Computed values

r²SCAN gives CaAgAs (11-20) [P63/mmc] (film thickness 4.4 Å) an electron affinity of 3.40 eV.
GGA-PBE gives a (10-10)-oriented film of gallium antimonide (around 8 angstroms thick, outermost antimony swapped out for arsenic) an electron affinity of 4.35 eV.
GGA-PBE predicts that ordered Cd0.5Zn0.5O (11-20) [R3m] (film thickness 3.4 Å) has an electron affinity of 4.01 eV.
r²SCAN gives CsKO (110) [F-43m] (film thickness 11.7 Å) an electron affinity of 0.77 eV.
r²SCAN gives Li3Cl2I (110) [I4/mmm] (film thickness 11.0 Å) (remark: doubtful) an electron affinity of 1.01 eV.
GGA-PBE gives titanium disulfide (110) [I-42d] (film thickness 7.6 Å) (remark: doubtful: the cells may differ in a second way, such as a distortion that only some of them made, so their differences needn't come from the stated change) an electron affinity of 5.60 eV.
LDA gives the (11-20) surface of NaSnP [P63mc] (3.8 Å film) an electron affinity of 3.34 eV.
r2SCAN+D3(BJ) predicts that an isolated sheet of lanthanum iodide [R-3] (number of layers: 1) has an electron affinity of 3.56 eV.
r²SCAN gives the (11-20) surface of Ga2AlP2As [P3m1] (3.9 Å film) an electron affinity of 3.64 eV.
revTPSS predicts that a sheet of Sc2Te3 has an electron affinity of 4.79 eV.
LDA predicts that ordered ZnS0.5Se0.5 (11-20) [P3m1] (film thickness 3.9 Å) has an electron affinity of 3.18 eV.
PBE+D3(BJ) gives an isolated sheet of ordered Hf0.5Zr0.5Se2 [C2/m] (number of layers: 1) an electron affinity of 5.10 eV.
LDA gives the (11-20) surface of InGa4P5 [R3m] (5.9 Å film) an electron affinity of 5.04 eV.
HSE gives an isolated sheet of Sn2GeS2Se4 (remark: doubtful) an electron affinity of 5.15 eV.
rVV10 predicts that a (10-10)-oriented film of cadmium selenide (around 8 angstroms thick, outermost selenium swapped out for sulfur) has an electron affinity of 4.73 eV.
PBE+D3 gives β-tin nitride (0001) (film thickness 3.5 Å) an electron affinity of 4.89 eV.
PBE+D3(BJ) predicts that the (0001) facet of hexagonal diamond (carbon) (d_slab = 12.5 Å, hydrogen termination) has an electron affinity of 0.86 eV.
SCAN predicts that rutile tin dioxide (001) [P42/mnm] (film thickness 4.8 Å) has an electron affinity of 5.73 eV. When SnO2 (P42/mnm) is measured, the electron affinity is 5 eV.
PBE0@PBE predicts that ordered Mg0.5Zn0.5O (11-20) [R-3m] (film thickness 9.1 Å) has an electron affinity of 3.17 eV.
WC gives the (010) surface of Bi4PO4Cl [C2/m] (3.9 Å film) an electron affinity of 3.44 eV.
LDA gives the (11-20) surface of TlBiSeTe [R3m] (6.5 Å film) an electron affinity of 4.43 eV.
HSE06@PBE gives Pb3SSeTe (11-20) [P3m1] (film thickness 8.7 Å) an electron affinity of 3.48 eV.
HSE06@PBE predicts that the (110) surface of ZnTe [F-43m] (4.4 Å film) has an electron affinity of 2.74 eV. As measured, ZnTe (cubic, F-43m) has an electron affinity of 3.53 eV (298 K).
PBE+D3(BJ) gives a sheet of In5GaSe6 [Cm] (1 layer) (remark: doubtful) an electron affinity of 4.28 eV.
HSE predicts that Si3GeSn2 (100) [Imm2] (d_slab = 6.2 Å, hydrogen termination) has an electron affinity of 3.27 eV.
r²SCAN gives the (10-10) surface of SnGe3 [P-3m1] (3.6 Å film, hydrogen-capped) an electron affinity of 3.48 eV.
HSE06@PBE predicts that an isolated sheet of gallium telluride [R3m] (number of layers: 1) has an electron affinity of 3.54 eV.
HSE03 gives a sheet of Hf4Zr2Se11S an electron affinity of 4.97 eV.
GGA-PBE gives the (111) surface of Cs2SnI6 [Fm-3m] (13.9 Å film) an electron affinity of 5.23 eV.
r²SCAN predicts that monoclinic lithium zirconate (010) (film thickness 9.1 Å) has an electron affinity of 2.15 eV.
PBE+D3(BJ) predicts that an isolated sheet of ordered Sn0.5Ge0.5Se2 has an electron affinity of 5.46 eV.
PBE+rVV10L gives InGaAlAs3 (010) [Imm2] (film thickness 8.2 Å) an electron affinity of 4.06 eV.